Computed values

1. Al2B2BaO7 [R32, No. 155]: r2SCAN energy of formation -3.1 eV per atom